First-principles data

Cd4SeTe3 (Pmm2), -1.5% biaxial strain in the (100) plane by r2SCAN => directionally averaged hole effective mass (harmonic mean) 0.227 mₑ, strain energy 3.625 meV atom⁻¹, mean in-plane stress σ∥ (positive = tensile) -1.029 GPa